Computed values

Crystal & Case & Functional & Remark & Result \\
\hline
gas-phase protolysis WH2Cp2 + CH3OH → WH2(CH3O)Cp + CpH & - & r²SCAN-D4//ωB97X-D3(BJ) & the same calculation in ωB97M-V missed its lab check on transition metals' reaction enthalpies & ΔH$_{r}$(T = 298 K) 113.6 kJ/mol \\
Ru(CO) adsorbed on Ru(0001) with a precoverage of 9.8 CO nm⁻² & 1.02 nm² cell & rev-vdW-DF2 & an adsorbed state may be short-lived & d$_{min}$(Ru_ads-Ru_surf) 2.36 angstrom; nearest surface Ru distance from adsorbate C 2.07 angstrom; adsorbate Ru–C bond length 2.00 angstrom; adsorbate C–O bond length 1.18 angstrom \\
an O vacancy with added NH near the interface of amorphous SiO2 on amorphous InGaZnO4 (model 2) & 0.5 Å into the amorphous InGaZnO4 from interface 2 & HSE06 hybrid DFT & one site in one model; the passivant doesn't stay bonded at the defect & net spin magnetic moment in charge state +1 1 Bohr magnetons; max. Hirshfeld spin per atom (N, q = +1) 0.78 Bohr magnetons \\
+2 charge state of the peroxide created when holes self-trap in amorphous 2:1:2 In-Ga-Zn oxide & charge +2, as a peroxide ion, with O bonded to In at 2.23 Å, In at 2.35 Å, and O bonded to Zn at 2.18 Å, In at 2.28 Å, In at 2.36 Å & r2SCAN meta-GGA & a learned potential made the glass & O–O bond length 1.488 angstrom; harmonic wavenumber of the highest localised defect vibration (host immobilised) 851 1/cm; ⟨q$_{Bader}$⟩ of those O atoms -0.70 e \\
amorphous HfO$_{2}$ (6.7 F nm⁻²) & reaction Hf(TMEDA)* + 4 F* → Hf vacancy + HfF4(TMEDA)(g) (TMEDA = tetramethylethylenediamine) at a top Hf atom (originally bonded to 5 F and 1 O), 1.19 nm² cell & r²SCAN+rVV10 & not checked against measurements; a state may be metastable; one patch of a glass that a learned potential made; the surface is metastable, as it has a lower form & ΔE$_{des}$ of the etch product 4.32 eV \\
fluorinated ZnO(0001) (wurtzite, starting from 5.6 bridging F/nm², 2.8 O/nm² removed, 2 F added per removed O) & reaction O(surface) + 2 HF(g) → 2 F(surface) + H2O(g), 1.08 nm² cell & r²SCAN+rVV10 & not checked against measurements; a rebuilt layer, which a real surface needn't reach; the polar slab has an unscreened field & integral reaction energy at this coverage, averaged from zero coverage -1.83 eV; mean energy change of the reaction on going from 1.9 nm⁻² to this coverage -1.78 eV \\
an isolated pair of neutral P and Ag atoms & lowest electronic state found, spin-unrestricted & scalar-relativistic r²SCAN & - & N↑ − N↓ at 2 Å separation 2; N↑ − N↓ at 2.2 Å separation 2 \\
bare Co(0001) & HfCl4 adsorbed on a full inhibitor layer of acetylacetone (enol) (bound by Hacac → C5H7O2* + ½ H2; 2.7 per nm²), less one molecule per cell,, 1.47 nm² cell & r²SCAN+rVV10 & - & shortest distance from the molecule's Hf to the surface's Co 2.78 angstrom; shortest Hf–O distance between the molecule and an inhibitor (Hf in the molecule, O in the inhibitor) 1.98 angstrom; height of the precursor Hf atom above the topmost heavy atom of the undisturbed layer -0.6 angstrom; net Bader charge on the adsorbed molecule -0.30 e \\